First-principles data

Task: estimate the hybrid DFT (HSE06) result for a substitutional copper impurity at the platinum site in orthorhombic PtSi (x_Cu = 6.25%).
Answer: density of states within about 0.4 eV of the Fermi level 0.209 states/eV per atom

Q: What does OFR2 give for a neutral Sc-on-Ir antisite in Sc2Fe3Ir in R-3m (24-atom cell)?
A: The density of states within about 0.4 eV of the Fermi level is 0.777 states/eV per atom, the spin polarisation near the Fermi level is -9.08 %, the net spin moment of the cell is 20.25 μB and the largest spin moment on one atom is 2.264 μB.

Q: What does DFT (r2SCAN) give for a substitutional germanium impurity at the tin site in orthorhombic Zr3SnN in Cmcm (sublattice concentration 1/6)?
A: The density of states within about 0.4 eV of the Fermi level is 0.454 states/eV per atom.

Q: What does DFT (r2SCAN) give for Mg2Pd4AuBi in R-3m?
A: The density of states within about 0.4 eV of the Fermi level is 0.372 states/eV per atom.

Q: What does DFT (r2SCAN) give for a substitutional phosphorus impurity at the nitrogen site (site 6 of 6) in trigonal HfZr4NbN6 in P3m1 (sublattice concentration 1/18)?
A: The density of states within about 0.4 eV of the Fermi level is 0.328 states/eV per atom.

Task: estimate the r²SCAN+rVV10 result for a substitutional iron impurity at the tungsten site in omega-WB2 (sublattice concentration 1/16).
Answer: density of states within about 0.4 eV of the Fermi level 0.260 states/eV per atom, spin polarisation near the Fermi level -4.01 %, net spin moment of the cell 2.417 μB and largest spin moment on one atom 2.480 μB

Task: estimate the rev-vdW-DF2 result for tetragonal YRh2GaSi in P4/nmm.
Answer: density of states within about 0.4 eV of the Fermi level 0.570 states/eV per atom

Q: What does DFT (PBEsol) give for a substitutional sodium impurity at the potassium site in trigonal K2TcF6 in P-3 (sublattice concentration 1/6) (remark: doubtful: the average over energy may be far from the value at the Fermi level itself, and can even change the other way)?
A: The density of states within about 0.4 eV of the Fermi level is 0.919 states/eV per atom.

Task: estimate the DFT-LDA result for a neutral calcium-site vacancy in tetragonal Ca2Cu4GaSi3 in P-4m2 (periodic cell with 30 atoms).
Answer: density of states within about 0.4 eV of the Fermi level 0.420 states/eV per atom

Task: estimate the DFT (r2SCAN) result for monoclinic Y4SnTe4 in C2/m.
Answer: density of states within about 0.4 eV of the Fermi level 0.102 states/eV per atom

Q: What does DFT (PBEsol) give for a substitutional boron impurity at the carbon site (site 4 of 7) in monoclinic Hf4Zr3C7 in Cm (sublattice concentration 1/21)?
A: The density of states within about 0.4 eV of the Fermi level is 0.169 states/eV per atom.

Q: What does DFT (PBEsol) give for trigonal HfZrSn in P31m?
A: The density of states within about 0.4 eV of the Fermi level is 0.603 states/eV per atom.

Task: estimate the DFT (PBEsol) result for Sc6SnGeN in F-43m.
Answer: density of states within about 0.4 eV of the Fermi level 1.020 states/eV per atom and energy of mixing from Sc6Sn2N and Sc6Ge2N in the Fm-3m structure 9.431 meV/atom

Q: What does DFT (PBEsol) give for a substitutional tin impurity at the germanium site in orthorhombic FeGaGe in Fddd (x_Sn = 6.25%)?
A: The density of states within about 0.4 eV of the Fermi level is 0.510 states/eV per atom, the spin polarisation near the Fermi level is -22.73 %, the net spin moment of the cell is 16.97 μB and the largest spin moment on one atom is 1.228 μB.

Task: estimate the DFT (r2SCAN) result for TiNbWAl in F-43m.
Answer: density of states within about 0.4 eV of the Fermi level 0.535 states/eV per atom

Task: estimate the DFT (r2SCAN) result for a neutral palladium-site vacancy in monoclinic Ba4PtPdBr2 in P2/m (periodic cell with 32 atoms).
Answer: density of states within about 0.4 eV of the Fermi level 0.559 states/eV per atom

Q: What does vdW-DF-C09 give for a neutral Sb vacancy (site 2 of 2) in Au4In3Sn3Sb2 in Cm (36-atom cell)?
A: The density of states within about 0.4 eV of the Fermi level is 0.398 states/eV per atom.

Task: estimate the DFT (r2SCAN) result for a substitutional nickel impurity at the cobalt site (12-fold site) in tetragonal CrCo5As in P4/mmm (sublattice concentration 1/20) (remark: doubtful).
Answer: density of states within about 0.4 eV of the Fermi level 0.896 states/eV per atom, spin polarisation near the Fermi level -74.17 %, net spin moment of the cell 6.822 μB and largest spin moment on one atom 2.348 μB

Task: estimate the DFT (r2SCAN) result for tetragonal TiAuAl in I4mm.
Answer: density of states within about 0.4 eV of the Fermi level 0.552 states/eV per atom

Task: estimate the hybrid DFT (HSE06) result for Ag substituting for Cu in Au5CuBi in P4/mmm (1 in 4).
Answer: density of states within about 0.4 eV of the Fermi level 0.295 states/eV per atom

Q: What does r²SCAN+SOC give for a neutral N interstitial in TiTaAl4 in Cmcm (36-atom cell)?
A: The density of states within about 0.4 eV of the Fermi level is 0.425 states/eV per atom.

Task: estimate the TM result for cubic Ti6Rh7Al16 in Fm-3m.
Answer: density of states within about 0.4 eV of the Fermi level 0.574 states/eV per atom

Task: estimate the BEEF-vdW result for a substitutional indium impurity at the vanadium site in cubic V4PS8 in F-43m (sublattice concentration 1/8).
Answer: density of states within about 0.4 eV of the Fermi level 0.531 states/eV per atom, spin polarisation near the Fermi level -3.35 % and largest spin moment on one atom 0.507 μB

Task: estimate the HSEsol result for A15 Nb3Si in Pm-3n.
Answer: density of states within about 0.4 eV of the Fermi level 0.875 states/eV per atom